At the r2SCAN meta-GGA level, an O atom (bonded to 1 In, 1 Ga and 1 Zn; 2.00 Å from the defect) at an O vacancy holding two H (charge +2; as one H on metal and a hydroxyl; the missing O was bonded to 1 In, 1 Ga and 1 Zn; nearest metals Ga at 1.6 Å, Zn at 2.0 Å, Zn at 3.0 Å, In at 3.0 Å and In at 3.6 Å) in InGaZnO4 in a low-density amorphous state at 5.24 g/cm³ (remark: such values missed their lab check; a learned potential made the glass) shows a quadrupole coupling C_Q of ¹⁷O of 3.95 MHz and a field-gradient asymmetry η of 0.51.